| formula | case | functional | remark | a_iso(²⁷Al) [MHz] | ²⁷Al anisotropic hyperfine constant b (A∥ = a + 2b) [MHz] |
|---|---|---|---|---|---|
| aluminum nitride (AlN) | S(N)–C(N) complex, charge +1, spin 1/2, about Cs symmetry, nucleus: Al with 2 N at 1.84 Å, 1 C at 1.94 Å and 1 S at 2.30 Å, 1.94 Å from the atom with the most spin | r2SCAN on HSE06 geometries | the isotropic part lacks core polarization | 36.7 | 8.82 |
| alpha-aluminum oxide | point defect Co(i), charge +2, spin 3/2, about Ci symmetry, nucleus: Al with 6 O at 1.83 to 2.03 Å, 3.69 Å from the atom with the most spin, mean of 2 alike | r2SCAN on HSE06 geometries | the isotropic part lacks core polarization | 1.90 | 0.54 |